formula & space group & system & experiment & functional & remark & result \\
\hline
ZrSe2 & P-3m1 & - & - & PBE+D3(BJ) & - & G_VRH 26.54 GPa; Young's modulus (Voigt–Reuss–Hill average) 63.74 GPa; C11 110.4 GPa; C12 21.82 GPa; C13 8.81 GPa; C33 48.61 GPa \\
NiSi & P63/mmc & - & - & PW91 & doubtful: it includes the strain energy of another functional's geometry & ΔE relative to Pmmn 25.78 meV/atom \\
Cd2HgZnSe4 & Cm & - & - & PET-OMat-S (machine-learned potential) & - & V/N 28 Å3/atom \\
B2NP & P3m1 & +1% biaxial strain in the (11-20) plane & - & PBE & without LO-TO splitting & maximum zone-center phonon frequency (no LO-TO splitting) 928 cm⁻¹ \\
In4Te & P-421c & - & - & PBEsol & - & formation enthalpy 0.0 eV/atom \\
In3Ga4AlAs8 & Pm & - & - & PBE & - & V/N 26 Å3/atom \\
In2GaN3 & P3m1 & - & - & HSEsol & - & computed Eg (direct) 0.901 eV \\
Ag5FBr4 & I4/mmm & at 6 GPa & - & GFN1-xTB (tight binding) & - & computed Eg (direct) 1.740 eV \\
Cu6AlGe & Pmm2 & - & - & SevenNet-l3i5 (machine-learned potential) & - & lowest zone-center optical phonon frequency (negative if imaginary) 87.09 cm⁻¹ \\
MoTe2 & - & sheet, -1% biaxial strain in its plane & - & PBE & - & strain energy 2.368 meV/atom; mean in-plane stress (σxx + σyy)/2 (negative in compression) -1.053 N/m \\
ordered Ge0.5Si0.5O2 & F-43m & - & - & MACE-MPA-0 (machine-learned potential) & - & V/N 19 Å3/atom \\
ordered Mg0.25Zn0.75O & Amm2 & - & - & PBE & - & formation enthalpy -1.7 eV/atom \\
K2NiF4-type La2NiO4 & - & at 2 GPa & - & PBEsol & - & net spin moment 0.2 μB per atom \\
SrFePbBi & I4/mmm & - & - & MACE-MPA-0 (machine-learned potential) & not the ground state & V/N 28 Å3/atom \\
NbWS2Se2 & - & free-standing 2D crystal & - & PBE+rVV10L & - & density of states within about 0.2 eV of the Fermi energy 0.421 states/eV per atom \\
BaTiO2S & P4/mmm & on the lattice of PbTiO2S & - & PBEsol & - & mh* (harmonic average over directions) 0.495 m_e \\
cubic BaZrO3 & - & started as Amm2 & electronic permittivity 4 & r2SCAN & - & lowest zone-center optical phonon frequency (negative if imaginary) 104.8 cm⁻¹; average high-frequency dielectric constant 4.482; zero-frequency electronic refractive index (directional average) 2.117; Δn (ne − no) 0.000 \\
B2 RuAl & Pm-3m & -4.5% uniaxial strain along [001], other dimensions held & - & LDA & - & lowest zone-center optical phonon frequency (negative if imaginary) 345.8 cm⁻¹ \\
wurtzite SiGe & P63mc & - & - & GW (G0W0@PBE) & - & computed Eg (direct) 1.053 eV \\
BiScO3 & P3m1 & - & - & PBE & doubtful: it includes the strain energy of another functional's geometry & formation enthalpy -2.2 eV/atom \\
La2Sb & I4/mmm & -0.8% biaxial strain in the (001) plane & - & PBEsol & - & density of states within about 0.2 eV of the Fermi energy 1.315 states/eV per atom; strain energy 1.553 meV/atom; mean in-plane stress σ∥ (positive = tensile) -0.874 GPa \\
WFe & Cmmm & -3.6% biaxial strain in the (001) plane & - & WC & - & density of states within about 0.4 eV of the Fermi energy 0.781 states/eV per atom; largest local spin magnetic moment μ_spin 1.901 Bohr magnetons \\
ReIrCu2As6 & R-3 & at 4 GPa & - & PET-OMAD-S (machine-learned potential) & - & V/N 16 Å3/atom \\
ilmenite-type MnTiO3 & - & -3% biaxial strain in the (0001) plane & - & rigid-ion Morse (force field) & - & strain energy 24.17 meV/atom; mean in-plane stress σ∥ (positive = tensile) -11.95 GPa \\